{"formula": "(110) HMgN surface", "sg": "Ama2", "case": "slab thickness = 5.3 Å", "xc": "DFT-r2SCAN", "electron affinity (EA) [eV]": 2.4}
{"formula": "HfS4Se2Sn2", "sg": "C2/m", "case": "ultrathin sheet, 3L", "xc": "r2SCAN+rVV10", "electron affinity (EA) [eV]": 5.6}
{"formula": "(010) Au2S4SnSr surface", "sg": "I222", "case": "slab thickness = 7.6 Å", "xc": "PBEsol+D3", "electron affinity (EA) [eV]": 4.0}
{"formula": "InGa2P2Sb", "sg": "Imm2", "case": "(010) surface, 8.2 Å film", "xc": "HSEsol", "electron affinity (EA) [eV]": 3.9}
{"formula": "Mg2Cd3S4Se", "sg": "R3m", "case": "(11-20) surface, 6.2 Å film", "xc": "MS-PBEl", "electron affinity (EA) [eV]": 3.4}
{"formula": "Pd3S8V2", "sg": "P-3m1", "case": "ultrathin sheet, 1 layer thick", "xc": "rVV10", "electron affinity (EA) [eV]": 5.2}
{"formula": "(10-10) F6Tl2Zr surface", "sg": "P-3m1", "case": "slab thickness = 5.3 Å", "xc": "DFT-HSE06", "electron affinity (EA) [eV]": 1.7}
{"formula": "(010) double perovskite IrLa2O6Zn surface", "case": "slab thickness = 5.7 Å", "xc": "DFT-HSE06", "electron affinity (EA) [eV]": 3.6}
{"formula": "(100) CTiV surface", "sg": "I-4m2", "case": "slab thickness = 4.1 Å", "xc": "r2SCAN+rVV10", "electron affinity (EA) [eV]": 3.7}
{"formula": "(100) Br5PRb2 surface", "sg": "I4mm", "case": "slab thickness = 7.7 Å", "xc": "mBEEF", "electron affinity (EA) [eV]": 3.1}
{"formula": "Mo2SSeTe2", "case": "neutral molybdenum vacancy (next to 1 S, 2 Se and 3 Te) in a sheet, supercell size: 36 atoms", "xc": "DFT-HSE06", "remark": "doubtful", "electron affinity (EA) [eV]": 4.7}
{"formula": "(11-20) hexagonal Gd2O3 surface", "case": "slab thickness = 5.6 Å", "xc": "HISS", "electron affinity (EA) [eV]": 1.2, "observed": "Gd2O3 (Ia-3): electron affinity 2.5 eV"}
{"formula": "(110) GeSi3 surface", "sg": "I-42d", "case": "3.9 Å film with H-terminated surfaces", "xc": "DFT-PBEsol", "electron affinity (EA) [eV]": 3.0}
{"formula": "(100) KSTl surface", "sg": "P21/m", "case": "slab thickness = 11.1 Å", "xc": "DFT-r2SCAN", "electron affinity (EA) [eV]": 1.6}
{"formula": "Ga3SeS2", "sg": "Cm", "case": "sheet, 2 layers", "xc": "TM", "remark": "doubtful", "electron affinity (EA) [eV]": 3.6}
{"formula": "HfSSe", "sg": "C2/m", "case": "ultrathin sheet, 1 layer thick", "xc": "rVV10", "electron affinity (EA) [eV]": 5.2}
{"formula": "(001) AuPSr surface", "sg": "P213", "case": "slab thickness = 13.1 Å", "xc": "rev-vdW-DF2", "electron affinity (EA) [eV]": 3.8}
{"formula": "(010) N3WY surface", "sg": "C2/m", "case": "slab thickness = 5.3 Å", "xc": "DFT-HSE06", "electron affinity (EA) [eV]": 4.2}
{"formula": "S4Se2Sn3", "sg": "C2/m", "case": "ultrathin sheet, 2L", "xc": "r2SCAN+D3(BJ)", "electron affinity (EA) [eV]": 5.2}
{"formula": "Br3Sc", "case": "ultrathin sheet", "xc": "r2SCAN+rVV10", "electron affinity (EA) [eV]": 4.1}
{"formula": "(110) AgCsKSb surface", "sg": "Ama2", "case": "slab thickness = 12.8 Å", "xc": "MS-B86bl", "electron affinity (EA) [eV]": 2.4}
{"formula": "Ac2SiBr2", "sg": "P-3m1", "case": "sheet, 2 layers", "xc": "N12", "electron affinity (EA) [eV]": 4.1}
{"formula": "I3Sc", "sg": "R-3", "case": "ultrathin sheet, 4L", "xc": "HISS", "electron affinity (EA) [eV]": 3.6}
{"formula": "(010) Fe2O7P2 surface", "sg": "C2/m", "case": "slab thickness = 4.0 Å", "xc": "DFT-PBEsol", "electron affinity (EA) [eV]": 4.2}
{"formula": "Ag2HfCl6", "case": "sheet", "xc": "DFT-r2SCAN", "electron affinity (EA) [eV]": 4.1}
{"formula": "ClSbSe", "sg": "R-3m", "case": "ultrathin sheet, 1 layer thick", "xc": "r2SCAN+D4", "remark": "doubtful", "electron affinity (EA) [eV]": 5.2}
{"formula": "(100) AsGa2Sb surface", "sg": "P21", "case": "slab thickness = 3.8 Å", "xc": "BEEF-vdW", "electron affinity (EA) [eV]": 4.0}
{"formula": "(001) CuKS surface", "sg": "Pnma", "case": "slab thickness = 6.2 Å", "xc": "DFT-PBEsol", "electron affinity (EA) [eV]": 1.4}
{"formula": "(100) BiCaIO2 surface", "sg": "I4mm", "case": "slab thickness = 9.9 Å", "xc": "optB86b-vdW", "electron affinity (EA) [eV]": 3.7}
{"formula": "SnPt3S2Se6", "sg": "Pm", "case": "sheet, 1 layer", "xc": "r2SCAN+D3(BJ)", "remark": "doubtful", "electron affinity (EA) [eV]": 4.7}
{"formula": "(100) PbS2 surface", "sg": "Pnnm", "case": "slab thickness = 10.8 Å", "xc": "mTASK", "electron affinity (EA) [eV]": 2.7}
{"formula": "(110) F8NiY2 surface", "sg": "C2/m", "case": "slab thickness = 5.5 Å", "xc": "SOGGA", "electron affinity (EA) [eV]": 4.2}